tetragonal V4Cr [I4/m, No. 87] by r²SCAN → density of states within about 0.2 eV of the Fermi level 1.346 states/eV per atom
trigonal BaPdBiO6 [P312, No. 149] by r²SCAN → density of states within about 0.2 eV of the Fermi level 0.973 states/eV per atom
rhombohedral Ba2CuZn [R3m, No. 160] by r²SCAN → density of states within about 0.2 eV of the Fermi level 0.863 states/eV per atom, mean Fermi velocity 3.746 10⁵ m/s
cubic Mg7Ga [Fm-3m, No. 225] by r2SCAN+D3(BJ)+SOC → density of states within about 0.2 eV of the Fermi level 0.396 states/eV per atom
tetragonal AuAg [I41/amd, No. 141] by MS1 → density of states within about 0.2 eV of the Fermi level 0.274 states/eV per atom, mean Fermi velocity 11.86 10⁵ m/s
tetragonal Fe2Co [I4/mmm, No. 139], under 16 GPa by r2SCAN+rVV10 → density of states within about 0.2 eV of the Fermi level 0.386 states/eV per atom, mean Fermi velocity 5.630 10⁵ m/s, spin polarisation near the Fermi level -31.70 %, largest spin moment on one atom 2.836 μB
A15 niobium-germanium, +1.5% axial strain in the [110] direction by PBEsol → density of states within about 0.2 eV of the Fermi level 1.354 states/eV per atom, energy relative to the unstrained cell 1.247 meV/atom, uniaxial stress, positive in tension 2.327 GPa
MnPd5 [P-62m] by HSE06 (remark: not the ground state) → density of states within about 0.2 eV of the Fermi level 0.523 states/eV per atom, spin polarisation near the Fermi level -59.20 %, shear modulus (Hill average) 48.64 GPa, Young's modulus (Hill average) 132.1 GPa, elastic constant C11 228.5 GPa, elastic constant C12 127.9 GPa